Simulation summary

Task: estimate the G0W0@r²SCAN + r²SCAN relaxation energies result for bismuth substituting for aluminum in Al7 B1 N8 (Cm, No. 8) (atomically ordered alloy, substitution at the 4b Wyckoff site, 4 neighbouring N atoms, average site–N distance 1.88 Å) (remark: spin-orbit coupling matters here, and is left out; the host's gap may be too narrow; not converged with the cell's size; not checked against measurements).
Answer: (+2/+1) defect level above the top of the valence band 1.89 eV and (+1/0) defect level above the top of the valence band 2.29 eV